Calculated properties

- C on Si's site near the interface of SiO2 on Si(001) (model 3), 3.6 Å from interface 1 on the Si side: HISS (remark: one site in one model; shallow levels aren't counted) stable charge across the gap of Si 0.00 e
- interstitial O near the interface of HfO2/SiO2 on Si(001) (model 2), 3.2 Å into the amorphous HfO2 from interface 3, the second interface of SiO2 with HfO2, bonded to 1 Hf + 1 Si at charge -2: TASK (remark: one site in one model; shallow levels aren't counted; includes a wider rearrangement of the stack; the defect moves or rebonds away from this site) stable charge across the gap of Si -2 e